We ran PET-OMat-S (machine-learned potential) on a scandium-on-hafnium substitution in C15 HfW₂ (Fd-3m, cubic) (1-in-8 replacement) and found that its substitution energy is 0.54 eV.
When an arsenic-on-germanium substitution (site 2 of 2) in Si₄CGe₃ (Amm2, orthorhombic) (1-in-12 replacement) is calculated with DFT-PBEsol, the substitution energy is -0.29 eV.